First-principles data

interstitial Cl in the subsurface of Si-terminated NbSi2(10-12), 1.0 chlorine atoms per nm², in the most stable of the sites lying up to 2.15 Å under the surface by rev-vdW-DF2 (remark: a host atom moved far off its site; metastable, as a structure with a displaced host atom lies over 1 eV lower) => height of the chlorine atom over the uppermost atoms of the pristine surface -2.13 angstrom, distance from the chlorine atom to its nearest niobium neighbor 2.30 angstrom, distance from the chlorine atom to its nearest silicon neighbor 2.33 angstrom, q_Bader(Cl) -0.89 e